DFT results

H$_2$ adsorbed on fluorinated monoclinic HfO$_2$(001) with 7.6 bridging F per nm², not dissociated, surface concentration 0.95E14 cm-2 by RPBE-D3//r2SCAN+rVV10 (remark: not checked against measurements; one of several forms of this termination; the surface is metastable, as it has a lower form) → energy of adsorption, negative when adsorption is favorable -0.14 eV
SiO adsorbate on Ir(111) by rev-vdW-DF2 (remark: this method missed its lab check) → E$_{ad}$ (negative = bound) -2.95 eV, formation energy w.r.t. H$_2$O(g) + SiH$_4$(g) + H$_2$(g) -1.64 eV
aniline adsorbed on Ge(100)-(2×1), with one Cl on each dimer atom, not dissociated, surface concentration 0.78E14 cm-2 by r2SCAN+rVV10 (remark: not checked against measurements) → energy of adsorption, negative when adsorption is favorable -0.42 eV
NH$_3$ on F-functionalized α-cristobalite SiO$_2$(101) (4.9 F per nm²), not dissociated, surface concentration 0.61E14 cm-2 by RPA@PBEsol//r2SCAN+rVV10 (remark: not checked against measurements) → energy of adsorption, negative when adsorption is favorable -0.24 eV
CH$_3$C(CH$_2$)OH adsorbate on Rh(211) by optB88-vdW//rev-vdW-DF2 (remark: the same calculation in rev-vdW-DF2 missed its lab check) → E$_{ad}$ (negative = bound) -1.79 eV, formation energy w.r.t. CH$_4$(g) + H$_2$O(g) + H$_2$(g) 1.52 eV
C2H2 adsorbed on Si-terminated tetragonal MoSi2(112) by optB88-vdW//rev-vdW-DF2 (remark: the same calculation in rev-vdW-DF2 missed its lab check) → E$_{ad}$ (negative = bound) -2.24 eV, E$_f$ (vs. CH$_4$(g), H$_2$(g)) 2.19 eV
CH$_2$/Si(100)-(2×1) with OH and H on opposite ends of each dimer and every OH on the same side of the row, not dissociated, surface concentration 0.85E14 cm-2 by HSE06-D3//r2SCAN+rVV10 (remark: not checked against measurements; at best metastable, as a reacted form is lower in r2SCAN+rVV10; a bond of the surface opens) → energy of adsorption, negative when adsorption is favorable -1.75 eV
NO on an isolated monolayer of MoS$_2$, not dissociated, surface concentration 0.72E14 cm-2 by RPBE-D3//r2SCAN+rVV10 (remark: not checked against measurements) → energy of adsorption, negative when adsorption is favorable -0.13 eV